Rb2KAu3Bi2 (space group R-3m), neutral Au interstitial, 32-atom cell, from the pure elements | SevenNet-0+D3(BJ) (machine-learned potential) | energy of formation 0.4 eV
ZnAs2F12 (space group P-1), point defect O_F (site 6 of 6), substituted fraction x = 1/36 | HSE06+D3(BJ) (remark: doubtful) | calculated largest spacing between adjacent energy levels near the Fermi level 3.892 eV